First-principles data

1. 3C-CSi [F-43m, cubic], point defect Rh(Si), 3C polytype, charge -1, spin 1, about Cs symmetry, nucleus: Si with 4 C at 1.87 to 1.90 Å, 3.08 Å from the atom with the most spin, mean of 2 alike: HSE06 (remark: the ground state is unsure; the isotropic part lacks core polarization) weakest principal silicon-29 hyperfine coupling -2.36 MHz, ²⁹Si A-tensor principal component of second-largest magnitude -2.70 MHz, ²⁹Si principal hyperfine coupling constant of largest magnitude -3.38 MHz
2. diamond cubic Si, (Au(Si)–Cr(i)) defect complex, charge 0, spin 3/2, about C3v symmetry, nucleus: Si with 4 Si at 2.36 to 2.42 Å and 1 Cr at 2.75 Å, 2.75 Å from the atom with the most spin, mean of 3 alike: HSE06 (remark: may be spin-contaminated; sensitive to the k-mesh; the isotropic part lacks core polarization) weakest principal silicon-29 hyperfine coupling -0.57 MHz, ²⁹Si A-tensor principal component of second-largest magnitude 4.48 MHz, ²⁹Si principal hyperfine coupling constant of largest magnitude 5.70 MHz
3. alpha-quartz SiO2 [P3221], F on O's site next to S on O's site, charge 0, spin 1/2, about C1 symmetry, nucleus: Si with 2 O at 1.62 to 1.64 Å and 1 S at 2.11 Å, with the most spin: HSE06 (remark: this charge is never the stable one; the isotropic part lacks core polarization) weakest principal silicon-29 hyperfine coupling -1001 MHz, ²⁹Si A-tensor principal component of second-largest magnitude -1003 MHz, ²⁹Si principal hyperfine coupling constant of largest magnitude -1181 MHz